Computed values

Within HISS, Si_db (back-bonded to two Si and one Ge) in the vicinity of the interface of a nitrided SiO2 film on Si0.75Ge0.25(110) pseudomorphic to Si (0.9 Å into the Si0.75Ge0.25 from interface 2, total charge 0, reaction: Si• + H2 → Si-H + H) (remark: one path at one site in one model; the same calculation in HSE06 missed its lab check) is found to have a reaction energy from separated reactants to separated products of 1.03 eV.
Within DFT (r2SCAN), a Si₂Ge≡Si• centre near the interface of SiO2 on Si0.5Ge0.5(001) pseudomorphically strained to Si (0.8 Å into the Si0.5Ge0.5 from interface 2, total charge 0, reaction: Si• + HF → Si-F + H) (remark: one path at one site in one model; not checked against measurements) is found to have a reaction energy from separated reactants to separated products of 0.33 eV.